First-principles data

[LAK ΔSCF on r2SCAN geometries] a-InGaZnO4 model prepared by cooling at 3 K/ps, In atom (neighbours O at 2.13, 2.16, 2.16, 2.17, 2.25 and 2.27 Å; nearest metal Zn at 3.00 Å; 2.47 Å from the defect) at interstitial H (charge +1; as a hydroxyl; nearest metals Zn at 2.3 Å, Ga at 2.4 Å, In at 2.5 Å, In at 2.8 Å and Zn at 3.0 Å) (remark: not checked against measurements; a learned potential made the glass; includes a lasting rearrangement of the glass; without the cell's charged background, about 0.2 eV higher per unit of positive charge): EB(In 3d) − ⟨EB(In 3d, defect-free film)⟩ = -0.12 eV